Crystal; Symmetry; System; Functional; Remark; Result
PtSi2; Pnnm, No. 58; -; optB88-vdW; -; density of states within about 0.4 eV of the Fermi level 0.330 states/eV per atom
V7Pd; I4/mmm, No. 139; nickel substituting for palladium (Ni_Pd), 1/4 substitution; MACE-MPA-0 (machine-learned potential); -; substitution energy 0.23 eV
Sc2Fe3Al; P63/mmc; Ta substituting for Sc, 1 in 12; GGA-PBEsol; -; substitution energy 0.06 eV
CaCoGa4; Pmma, No. 51; neutral cobalt-site vacancy (V_Co), supercell size: 24 atoms; SG4; -; density of states within about 0.4 eV of the Fermi level 0.337 states/eV per atom
CoNiCu6; R3m, No. 160; -; EAM (force field); -; "elastic constant C44 46.75 GPa; Poisson's ratio (Hill average) 0.323; longitudinal speed of sound in a polycrystal 4.898 km/s; transverse speed of sound in a polycrystal 2.505 km/s; elastic Debye temperature 368.8 K"
RhCo3Ni2Al6; C2/m; (001) surface, 12.2 Å film; GGA-PBEsol; -; work function 4.94 eV
Li4CuNCl2; Immm; (100) surface, 9.0 Å film; WC; doubtful: it includes the strain energy of another functional's geometry; surface energy 0.94 J/m2
MgZn6O7; R3m; neutral Zn vacancy (site 3 of 6), 42-atom cell, from the pure elements; r2SCAN meta-GGA; -; formation energy 6.16 eV
RhPt5In2; Pbam, No. 55; -; MS-PBEl; -; density of states within about 0.4 eV of the Fermi level 0.724 states/eV per atom
Mg2Rh; Cmcm; -; GGA-PBEsol; without LO-TO splitting; highest zone-center phonon frequency 394 cm-1
dinickel boride (Ni2B); I4/mcm, No. 140; silver substituting for nickel (Ag_Ni), 1/16 substitution; GGA-PBEsol; -; density of states within about 0.4 eV of the Fermi level 0.613 states/eV per atom
CoAl11; P-3m1; -; HSE06 hybrid DFT; doubtful: the cell isn't fully relaxed; "density of states within about 0.4 eV of the Fermi level 0.342 states/eV per atom; spin polarisation near the Fermi level 2.68 %; largest spin moment on one atom 1.817 μB"
Hf3Se2; -; neutral Hf vacancy (8-fold site) in a sheet, 20-atom cell; HSE06 hybrid DFT; doubtful; work function 4.29 eV
TiPt2S5Se; P3m1, No. 156; arsenic substituting for selenium (As_Se), 1/4 substitution; r2SCAN+D3(BJ); -; substitution energy 1.71 eV
fluorite-type PtAl2; Fm-3m; Bi substituting for Pt, 1 in 16; optB88-vdW; doubtful: it includes the strain energy of another functional's geometry; substitution energy 3.10 eV
ordered In0.75Ga0.25Se; Pm, No. 6; isolated sheet, N = 2 layers; DFT-LDA; doubtful; ionization energy 5.71 eV
IrCo; I41/amd, No. 141; (001) surface plane, 5.6 Å slab; HISS; doubtful: it includes the strain energy of another functional's geometry; surface energy 2.29 J/m2
ordered Sn0.75Ge0.25Se; P2/c, No. 13; (110) surface plane, 10.5 Å slab; GGA-PBEsol; -; "mean distance to the nearest neighbour 2.710 Å; distance between the film's outermost nuclei 9.107 Å; shortest distance between two atoms 2.531 Å"
Cd2HgS2Te; I-4m2, No. 119; (100) surface plane, 6.5 Å slab; HSE06 hybrid DFT; -; ionization energy 5.68 eV
HfNb2Zr3GeSi2; Amm2, No. 38; -; r2SCAN meta-GGA; -; density of states within about 0.4 eV of the Fermi level 0.454 states/eV per atom
rhombohedral LaNiO3; -; palladium substituting for nickel (Pd_Ni), 1/8 substitution; r2SCAN meta-GGA; -; density of states within about 0.4 eV of the Fermi level 0.281 states/eV per atom
VMo2NbS8; Cm, No. 8; neutral hydrogen in an interstitial position (H_i), supercell size: 24 atoms; rVV10; -; density of states within about 0.4 eV of the Fermi level 0.451 states/eV per atom
Au2Cu; I4/mmm; Pd substituting for Au, 1 in 18; r2SCAN+rVV10; doubtful: the cells may differ in a second way, such as a distortion that only some of them made, so their differences needn't come from the stated change; density of states within about 0.4 eV of the Fermi level 0.246 states/eV per atom
Mg15Sb; P-6m2, No. 187; neutral argon in an interstitial position (Ar_i), supercell size: 48 atoms; r2SCAN+SOC; -; density of states within about 0.4 eV of the Fermi level 0.370 states/eV per atom